Compound; System; Functional; Remark; Mean ICOHP per F–Si bond, added F with 1 Si neighbours [eV]; Mean F-Si bond order (ICOBI) for added F bonded to 1 Si
(10-10)-oriented β-phase Si3N4 with 3 F in place of each of 3.0 N atoms per nm² of its originally bare surface; cell area 1.32 nm²; r2SCAN+rVV10; "a rebuilt layer, which a real surface needn't reach; from a provisional projection"; -9.01; 0.67